DFT results

Within HSE06, the (110) surface of MoP (I41md) (4.5 Å film) (remark: doubtful: it includes the strain energy of another functional's geometry) is found to have a surface energy of 2.22 J/m^2.
A Mg(Zr) center (site 1 of 4) in trigonal Zr5Te6 (P-3m1, trigonal) (substitution level 1/15) was studied in LDA (remark: doubtful: it includes the strain energy of another functional's geometry), where its substitution energy E_sub equals 2.18 eV.
orthorhombic Rh2Ir3Pt3 (C222, orthorhombic) was studied in PBEsol, where its average volume per atom equals 14.2 Å3/atom.
Within HSE06+D3(BJ), Pb substituting for Sb (3-fold site) in InSb2Se3 (P-3m1) (1 in 12) is found to have a substitution energy E_sub of 0.53 eV.
tetragonal Mg3Si2 (P4/mbm, tetragonal) was studied in AM05 (remark: doubtful: it includes the strain energy of another functional's geometry), where its ΔEf equals -0.07 eV per atom.
tetragonal ZrSn3O8 (I-42m, tetragonal) was studied in HSE06, where its ΔEf equals -2.02 eV per atom.
Within r2SCAN+SOC, the (100) surface of KTlS (P21/m) (11.1 Å film) is found to have an ionisation energy of 3.55 eV.
AgGa3As2Se2 (P-4m2) was studied in r2SCAN, where its unit cell dimension a equals 3.995 Å and its unit cell dimension c equals 11.96 Å.
Within HSE12s, the cubic Ca2RuH6 (111) surface (Fm-3m, cubic) (12.3 Å thick film) is found to have an ionisation energy of 4.90 eV.
orthorhombic Ru5Si3 (Pbam, orthorhombic) was studied in LDA, where its D(E) averaged from about 0.4 eV below to about 0.4 eV above EF equals 0.806 states/eV per atom.
the trigonal WMoAl2N4 (11-20) surface (P3m1, trigonal) (7.5 Å thick film) was studied in r2SCAN, where its surface energy equals 1.74 J/m^2.
Within r2SCAN, the (100) surface of Cu2PS4 (I-42m) (13.3 Å film) is found to have a mean nearest-neighbour distance of 2.105 Å, a height difference between the highest and lowest nuclei in the film of 13.56 Å and a separation of the closest pair of atoms of 2.017 Å.
Within r2SCAN, a Va(Hf)× center in tetragonal HfNb2VC4 (I4/mmm, tetragonal) (32-atom host supercell, chemical potentials taken from the elemental phases) is found to have a formation enthalpy of 6.08 eV.
A neutral Mg vacancy in MgMoO4 (Cmcm) (36-atom cell) was studied in r2SCAN, where its net spin magnetic moment per cell equals 2 μ_B and its largest single-site spin moment (m_max) equals 0.496 μ_B.
Within rVV10, cubic CoIn4 (Pm-3m, cubic) is found to have a D(E) averaged from about 0.4 eV below to about 0.4 eV above EF of 0.533 states/eV per atom.
Within vdW-DF-C09, CrFeRh14 (P4/mmm) is found to have a D(E) averaged from about 0.4 eV below to about 0.4 eV above EF of 1.293 states/eV per atom, a spin polarisation near the Fermi level of 7.70 % and a largest single-site spin moment (m_max) of 2.874 μ_B.
monoclinic Ca2AgBiSe4 (P2/m, monoclinic) was studied in SCAN+rVV10, where its computed widest DOS gap near the Fermi level EF equals 0.939 eV and its computed HOMO-LUMO energy gap ΔEHL equals 0.939 eV.
Within r2SCAN, the rhombohedral MgCdSeTe (11-20) surface (R3m, rhombohedral) (11.0 Å thick film) is found to have a surface energy of 0.34 J/m^2.
the trigonal BeZn2SeTe2 (11-20) surface (P3m1, trigonal) (8.2 Å thick film) was studied in HISS, where its ionisation energy equals 6.28 eV.
Within HSE12s, TiCoSi (P-62m) is found to have a D(E) averaged from about 0.4 eV below to about 0.4 eV above EF of 0.317 states/eV per atom.
A (100) film of TiCo2Al2 (about 11 Å thick, with Ru for the outermost Al) was studied in r2SCAN, where its D(E) averaged from about 0.2 eV below to about 0.2 eV above EF equals 0.603 states/eV per atom, its spin polarisation near the Fermi level equals 5.79 % and its largest single-site spin moment (m_max) equals 1.659 μ_B.
Within HSE06+BSE, a 2D sheet of rhombohedral GaSF (R3m, rhombohedral) (number of layers: 1) is found to have a binding energy of the first direct exciton of 1.305 eV and an E_opt (first bright exciton) of 3.464 eV.
Within TASK, the tetragonal SrGaAlSe4 (100) surface (P4/nbm, tetragonal) (7.7 Å thick film) is found to have an ionisation energy of 6.56 eV.
An Ir(Ni) center in L12 Ni3Sn (16.7% Ir substitution) was studied in r2SCAN, where its unit cell dimension a equals 3.749 Å, its average distance from the impurity site to the 12 nearest atoms equals 2.651 Å and its relative change in mean atomic volume equals 5.052 %.